## PdCrS2 (space group P63/mmc)
r2SCAN results
maximum integrated spin magnetization within an atomic sphere: 2.05 Bohr magnetons

## monoclinic LaCoZn (space group No. 12)
r2SCAN results
maximum integrated spin magnetization within an atomic sphere: 1.33 Bohr magnetons

## orthorhombic PuSb$_2$ (space group No. 64)
r2SCAN+rVV10 results
maximum integrated spin magnetization within an atomic sphere: 4.95 Bohr magnetons
min E(other magnetic orders) − min E(altermagnetic orders): -25 meV per magnetic atom

## MnO(SO4) (space group Pnma)
r2SCAN+U results
maximum integrated spin magnetization within an atomic sphere: 2.25 Bohr magnetons
min E(other magnetic orders) − min E(altermagnetic orders): -2.8 meV per magnetic atom

## CsSr2PuO5 (space group Immm)
r2SCAN+U results
maximum integrated spin magnetization within an atomic sphere: 2.78 Bohr magnetons

## tetragonal MnTaMoO$_6$ (space group No. 102)
r2SCAN+U results
maximum integrated spin magnetization within an atomic sphere: 4.08 Bohr magnetons
min E(other magnetic orders) − min E(altermagnetic orders): -20 meV per magnetic atom

## monoclinic CaCu$_2$V$_2$O$_8$ (space group No. 14)
r2SCAN+U results
maximum integrated spin magnetization within an atomic sphere: 0.71 Bohr magnetons
min E(other magnetic orders) − min E(altermagnetic orders): -0.1 meV per magnetic atom

## monoclinic K$_2$MoBr$_5$Cl (space group No. 5)
r2SCAN+U+rVV10 results
maximum integrated spin magnetization within an atomic sphere: 1.46 Bohr magnetons

## monoclinic Rb$_2$Co$_2$PdS$_4$ (space group No. 12)
r2SCAN results
maximum integrated spin magnetization within an atomic sphere: 1.07 Bohr magnetons

## BaCrOsO6 (space group P312)
r2SCAN results
maximum integrated spin magnetization within an atomic sphere: 2.04 Bohr magnetons

## tetragonal Tl$_2$Ra$_2$Cu$_2$HgO$_8$ (space group No. 107)
r2SCAN+U results
maximum integrated spin magnetization within an atomic sphere: 0.60 Bohr magnetons

## monoclinic Ba$_2$TaVS$_6$ (space group No. 12)
r2SCAN results
maximum integrated spin magnetization within an atomic sphere: 1.52 Bohr magnetons

## tetragonal Y$_5$Al (space group No. 123)
r2SCAN results
maximum integrated spin magnetization within an atomic sphere: 0.62 Bohr magnetons

## tetragonal CaMnRhGe$_2$ (space group No. 119)
r2SCAN results
maximum integrated spin magnetization within an atomic sphere: 3.49 Bohr magnetons

## Ag3PtBr6F2 (space group C2/m)
r2SCAN+rVV10 results
maximum integrated spin magnetization within an atomic sphere: 0.18 Bohr magnetons

## monoclinic Cs$_3$Sr$_2$NpSe$_6$ (space group No. 12)
r2SCAN+rVV10 results
maximum integrated spin magnetization within an atomic sphere: 2.65 Bohr magnetons

## orthorhombic CuNiF$_5$ (space group No. 71)
r2SCAN+U results
maximum integrated spin magnetization within an atomic sphere: 1.68 Bohr magnetons

## monoclinic Rb$_2$RhO$_4$ (space group No. 12)
r2SCAN results
maximum integrated spin magnetization within an atomic sphere: 0.34 Bohr magnetons

## Na4CoO3 (space group Cc)
r2SCAN+U results
maximum integrated spin magnetization within an atomic sphere: 2.38 Bohr magnetons
min E(other magnetic orders) − min E(altermagnetic orders): -0.4 meV per magnetic atom

## monoclinic K$_3$RuBr$_6$ (space group No. 14)
r2SCAN+rVV10 results
maximum integrated spin magnetization within an atomic sphere: 0.79 Bohr magnetons
min E(other magnetic orders) − min E(altermagnetic orders): -1.0 meV per magnetic atom

## triclinic LaMnN$_2$ (space group No. 1)
r2SCAN results
maximum integrated spin magnetization within an atomic sphere: 3.10 Bohr magnetons

## orthorhombic Co$_6$Ga$_5$Al (space group No. 65)
r2SCAN results
maximum integrated spin magnetization within an atomic sphere: 0.70 Bohr magnetons

## tetragonal HfTi$_2$Bi (space group No. 123)
r2SCAN results
maximum integrated spin magnetization within an atomic sphere: 1.06 Bohr magnetons
min E(other magnetic orders) − min E(altermagnetic orders): -80 meV per magnetic atom

## triclinic C$_7$H$_6$CuMo$_2$N$_4$O$_7$ (space group No. 2)
r2SCAN+rVV10 results
maximum integrated spin magnetization within an atomic sphere: 0.64 Bohr magnetons